DFT results

According to CCSD(T)//ωB97X-D3(BJ), the Br-loss channel forming SF4⁻ in DEA to gaseous SF4Br (remark: not checked against measurements; a species has a lower, rearranged form; the neutral has a lower form) has a thermochemical threshold energy at 0 K of -2.33 eV.
At the RPBE//rev-vdW-DF2 level, TaCl4 on Al-terminated Al3Ta(110) (remark: the same calculation in rev-vdW-DF2 missed its lab check on binding energies; the program warned about an electronic state) shows a harmonic free energy of adsorption at 10 Pa (200 °C) of -0.46 eV, a harmonic free energy of adsorption at 10 Pa (300 °C) of -0.17 eV and a harmonic free energy of adsorption at 10 Pa (400 °C) of 0.12 eV.
At the r2SCAN ΔSCF level, a Zn atom (with a share of the trapped electrons; neighbours O at 1.99, 2.02 and 2.15 Å; nearest metal Ga at 2.44 Å; 2.67 Å from the defect) at an O vacancy holding one H (charge -1; as H on metal; the missing O was bonded to 2 In and 1 Zn; nearest metals In at 2.0 Å, In at 2.1 Å, Zn at 2.7 Å, Zn at 3.5 Å and In at 3.6 Å) in amorphous InGaZnO4 of low density (5.53 g/cm³) (remark: not checked against measurements; a learned potential made the glass; it may ionize in a larger cell; metals trap two of the electrons, and in HSE06 such forms are almost never as stable as charge +1; without the cell's charged background, about 0.2 eV higher per unit of positive charge) shows a core-level Zn 2p binding-energy shift (relative to its element's mean in the defect-free film) of -0.02 eV.
According to HSE06, an O vacancy with added 2 F near the interface of amorphous HfO2 on amorphous InGaZnO4 (0.8 Å into the amorphous InGaZnO4 from interface 1) (remark: one site in one model; a nearby site is lower; a lower state of another sort isn't counted; includes a wider rearrangement of the stack; a lower structure may be missing; not checked against measurements) has a binding energy (positive if bound) relative to 2 separate atoms of interstitial F 5.0 Å into the amorphous InGaZnO4 (Fermi level at the VBM of amorphous InGaZnO4) of 1.70 eV, a binding energy (positive if bound) relative to 2 separate atoms of interstitial F 5.0 Å into the amorphous InGaZnO4 (Fermi level at mid-gap of amorphous InGaZnO4) of 1.70 eV and a binding energy (positive if bound) relative to 2 separate atoms of interstitial F 5.0 Å into the amorphous InGaZnO4 (Fermi level at the CBM of amorphous InGaZnO4) of 1.70 eV.
According to HSE06, LaNiGa (space group P21/c) (r2SCAN structure, axes a < b < c) has a mean Fermi velocity of 3.66 ×10⁵ m/s.
At the transition-state theory on HSE06-D3(BJ)//r2SCAN+rVV10 level, the reaction In (adatom) + Ge (top layer) → In (top layer) + Ge (adatom) (an adatom's exchange into the top layer) on clean Si(001)-2×1 whose outermost atomic layer is Ge (2.36 nm² cell) (remark: not checked against measurements; its electronic state is in doubt) shows a log10 of the rate constant of crossing the barrier in s⁻¹ (400 °C) of -0.3, a log10 of the rate constant of crossing the barrier in s⁻¹ (600 °C) of 2.7, a log10 of the rate constant of crossing the barrier in s⁻¹ (800 °C) of 4.6 and a log10 of the rate constant of crossing the barrier in s⁻¹ (1000 °C) of 5.8.
According to r²SCAN, wurtzite AlN doped with 8.33% Gd on the cation sites ((0001) film at -1% biaxial strain, one quasi-random Al44Gd4N48 cell) (remark: the same calculation in HSE06 missed its lab check; 4f levels left out) has a theoretical band gap (counting any defect levels) of 4.15 eV.
At the r²SCAN level, an ordered alloy with Ga on 1 of 8 In sites in InP (space group F-43m) (neutral In7GaP8 cell of symmetry F-43m, in shear on (111) along [11-2], other stresses relaxed) shows a volume change (at 42% shear strain) of -6.1 %.
According to HSE06, Si replacing Zr (Si_{Zr}) in monoclinic ZrO2 (space group P21/c, no. 14) (charge +1, spin 1/2, about C1 symmetry, nucleus: O with 2 Zr at 2.08 to 2.12 Å and 1 O at 2.38 Å, with the most spin) has a principal ¹⁷O hyperfine value (smallest in size) of 76.0 MHz, a principal ¹⁷O hyperfine value (middle in size) of 78.3 MHz, a principal ¹⁷O hyperfine value (largest in size) of -288 MHz and a core-polarization part of the isotropic ¹⁷O hyperfine coupling of 105 MHz.
At the ωB97X-D3(BJ) level, gaseous As(NMe2)⁻ (doublet, anion of: (dimethylamido)arsenic) shows a Hirshfeld charge on the As atom of -0.60 e, a Hirshfeld charge on the dimethylamido ligand of -0.40 e, a Hirshfeld spin population on the As atom of 0.83 and a Hirshfeld spin population on the dimethylamido ligand of 0.17.
At the CCSD(T)//ωB97X-D3(BJ) level, the process MoClI(g) + e⁻ → MoCl(g) + I⁺(g) + 2e⁻ (remark: not checked against measurements; includes a large, rough spin-orbit shift) shows a thermochemical threshold energy at 0 K of 12.88 eV.
According to HSE06, an N atom (bonded to 2 Al at 1.90 to 1.91 Å and 2 Ga at 1.95 to 1.97 Å; 6.0 Å into the Al0.25Ga0.75N from the interface at the N face (000-1) of Al0.25Ga0.75N) in a stack of slab of Al0.25Ga0.75N with Si3N4-covered polar faces (remark: one small model of the interface) has an intrinsic-atomic-orbital (IAO) charge of N (ground state) of -0.96 e.
At the PBE0-D3(BJ)/SMD//B3LYP-D4 level, the aqueous cleavage of the Si-O bond of Si(OH)3-OSO2OH (a cluster model of SiO2 in sulfuric acid) by water (helped by H3PO4) (3 further explicit waters, etchant at 1 mol/L, associative path) (remark: this method missed its lab check) shows a Gibbs energy barrier at 25 °C (largest rise from the reactants or any minimum reached first) of 46.1 kJ/mol and a log10 of the Eyring rate per bond in s⁻¹ (25 °C, 1 mol/L of etchant) of 4.7.
At the r2SCAN + Boltzmann transport with a constant mean free path level, beta-Ni3Sb (space group Fm-3m) (r2SCAN structure) (remark: this method missed its lab check; the lattice has imaginary phonons at 295 K in one or more functionals; the bands' parts of the mean Hall coefficient nearly cancel, so unequal scattering could change even its sign) shows an ordinary weak-field Hall coefficient at 295 K (negative if electron-like) of 0.136 ×10⁻¹⁰ m³/C.
At the DD-RSH-CAM level, Cu replacing Ge (Cu_{Ge}) in GeSi3 (space group P-4m2, no. 115) (an ordered alloy) (remark: less sure for a partly filled d or f shell; this method missed its lab check) shows a transition level above valence band (0/-1) of 0.45 eV and a transition level below conduction band (0/-1) of 0.44 eV.
At the ωB97M-V/SMD//B3LYP-D4 with 12 explicit outer waters plus a DLPNO-CCSD(T) correction found without them level, the aqueous half-reaction [AuCl(H2O)3]²⁺ + 2 e⁻ ⇌ [AuCl(H2O)] + 2 H2O (remark: the method's mean absolute error on like measurements is 0.09 V) shows a standard reduction potential vs SHE of 1.43 V.
At the r2SCAN with spin–orbit coupling level, orthorhombic MoB (remark: not checked against measurements) shows a product ρλ of resistivity and mean free path (constant mean free path, along a) of 9.26 ×10⁻¹⁶ Ω m², a product ρλ of resistivity and mean free path (constant mean free path, along b) of 7.88 ×10⁻¹⁶ Ω m², a product ρλ of resistivity and mean free path (constant mean free path, along c) of 5.71 ×10⁻¹⁶ Ω m² and a product ρλ of resistivity and mean free path (constant mean free path, averaged over directions) of 7.32 ×10⁻¹⁶ Ω m².
According to ωB97X-D3(BJ), the gas-phase ligand-exchange reaction TaCl5 + Zn(C2H5)2 → Ta(C2H5)Cl4 + Zn(C2H5)Cl has a Ta-Cl distance (reacting bond in the first reactant) of 2.27 Å, a Ta-Cl Mayer bond order (reacting bond in the first reactant) of 1.22, a Hirshfeld charge on the Ta in the first reactant of 0.61 e, a Zn-C distance (reacting bond in the second reactant) of 1.96 Å, a Zn-C Mayer bond order (reacting bond in the second reactant) of 0.97 and a Hirshfeld charge on the Zn in the second reactant of 0.48 e.
According to PBEsol, wurtzite Al0.83Sc0.17N doped with 16.7% La on the cation sites (stress-free, one quasi-random Al32Sc8La8N48 cell, single domain) (remark: not checked against measurements) has a piezoelectric constant e33 of 2.16 C/m², a piezoelectric constant e31 of -0.59 C/m², a piezoelectric constant e15 of -0.58 C/m² and a piezoelectric constant e31,f of a clamped film of -1.72 C/m².
According to HSE06 on r2SCAN+rVV10 geometries, antipolar orthorhombic (Pbca) HfO2 doped with 3.12 cat.% Sr, charge-compensated by oxygen vacancies on 1.56% of the O sites (clamped to the polar phase's (001) plane at -1% biaxial strain, in its own lowest orientation, one quasi-random Hf31SrO63 cell) (remark: not checked against measurements) has a theoretical band gap (counting any defect levels) of 5.76 eV.
At the a collision-limit estimate on r2SCAN-D4//PBE0-D3(BJ) level, the gas-phase reaction TaO(NEtMe)3 → TaO(NEtMe)2 + NEtMe (remark: not checked against measurements) shows a log10 of an upper bound on the high-pressure rate constant in s⁻¹ (200 °C) of -18.4, a log10 of an upper bound on the high-pressure rate constant in s⁻¹ (300 °C) of -11.6 and a log10 of an upper bound on the high-pressure rate constant in s⁻¹ (400 °C) of -6.8.
At the rev-vdW-DF2 level, an adlayer of atomic Cl on Sc/Si-terminated ScSi(010) (axes c < a < b) (1.16 nm² cell) (remark: the surface itself rearranges; the program warned about an electronic state) shows a work function (8.6 per nm²) of 5.96 eV, a mean Bader charge per adsorbate (8.6 per nm²) of -0.64 e, a work function (10.3 per nm²) of 5.87 eV and a mean Bader charge per adsorbate (10.3 per nm²) of -0.62 e.
According to ωB97M-V//ωB97X-D3(BJ), the gas-phase ligand-exchange reaction SiH(CH3)3 + Zn(C2H5)2 → Si(CH2CH3)(CH3)3 + ZnH(C2H5) (remark: not checked against measurements) has an activation enthalpy at 298 K (from separated reactants, singlet path) of 138.7 kJ/mol.
At the r2SCAN-D4//PBE0-D3(BJ) level, the gas-phase reaction SiMe3(nBu) → SiHMe3 + C4H8 (C4H8: 1-butene) (remark: not checked against measurements) shows a reaction enthalpy at 298 K of 121.6 kJ/mol.
At the r²SCAN level, an O atom (neighbours Ga at 1.82 Å (which has 4 O), In at 2.10 Å (3 O), In at 2.13 Å (5 O); 2.24 Å from the defect) at an O vacancy holding one H (charge -1; as H on metal; the missing O was bonded to 2 In and 1 Ga; nearest metals Ga at 1.7 Å, In at 2.3 Å, In at 2.4 Å, Ga at 3.1 Å and In at 3.2 Å) in In-Ga-O in the amorphous phase (In:Ga at. ratio 1:1) (remark: such values missed their lab check; a learned potential made the glass; metals trap two of the electrons, and in HSE06 such forms are almost never as stable as charge +1) shows a quadrupole coupling C_Q of ¹⁷O of 4.67 MHz and a field-gradient asymmetry η of 0.27.
According to r2SCAN+rVV10, layered hexagonal (held flat) GaN with Y on 16.7% of the cation sites (clamped to the wurtzite phase's (0001) plane at -1% biaxial strain, one quasi-random Ga40Y8N48 cell) has a volume per cation site of 24.28 Å³, a c/a ratio of 1.631 and a mean in-plane stress (positive if tensile) of -17.4 GPa.
At the transition-state theory on CCSD(T)//PBE0-D3(BJ) with Lindemann falloff level, the gas-phase reaction cyclo[CH2CH2CH2CH2CH2CH2CH2CH2] → cyclo[CH2CH2CH2CH2CH2CH2CHCH] + H2 (remark: the same calculation in ωB97M-V missed its lab check on main-group rates) shows a log10 of the rate constant in s⁻¹ (300 °C, in 100 Pa of N2) of -29.7.
At the HSE06 on r2SCAN geometries level, an In atom (bonded to 6 O at 2.07 to 2.36 Å) in a-In–Ga–Zn–O with cation ratio In:Ga:Zn = 3:1:2 (defect-free, quenched sample 6) (remark: such values missed their lab check, which had only other elements; a learned potential made the glass) shows a quadrupole coupling C_Q of ¹¹⁵In of 145 MHz.
At the r²SCAN level, a vacancy on the O sublattice (V_{O}) in hafnium zirconium oxide (HfZrO4) (space group Pc, no. 7) (on the O site with 2 Hf + 2 Zr neighbours at a mean 2.19 Å, net spin 0 μB at charge 0 and 1 μB at charge -1, in a metastable form at charge 0) (remark: this method missed its lab check) shows a transition level above valence band (0/-1) of 4.23 eV and a transition level below conduction band (0/-1) of 0.24 eV.
According to rev-vdW-DF2, Cl* on Rh(111) with 6.0 pre-adsorbed N* per nm² (1.01 nm² cell) (remark: the layer has a lower arrangement that the search missed) has a net Bader charge on the adsorbate of -0.34 e, a work function change on adsorption of -0.04 eV and a highest harmonic wavenumber of the adsorbate of 239 cm-1.
According to LAK on r2SCAN geometries, an O atom (bonded to 1 In and 2 Ga; 2.71 Å from the defect) at an O vacancy holding one H (charge -1; as H on metal; the missing O was bonded to 1 In and 2 Ga; nearest metals Ga at 1.8 Å, Ga at 1.8 Å, In at 2.1 Å, Ga at 3.6 Å and Ga at 3.6 Å) in a-In–Ga–Zn–O with cation ratio In:Ga:Zn = 2:3:1 (remark: such values missed their lab check; a learned potential made the glass; it may ionize in a larger cell; metals trap two of the electrons, and in HSE06 such forms are almost never as stable as charge +1) has a quadrupole coupling C_Q of ¹⁷O of 5.48 MHz.
According to ωB97M-V//r2SCAN+rVV10, the reaction Sn* + 4 F* + 2 CH4(g) → Sn vacancy + SnF2(CH3)2(g) + 2 HF(g) at a top Sn atom (originally bonded to 6 F) on SnF4 (001) (1.65 nm² cell) (remark: r2SCAN+rVV10 missed its lab check on which materials etch) has an overall reaction energy per atom removed of 5.17 eV.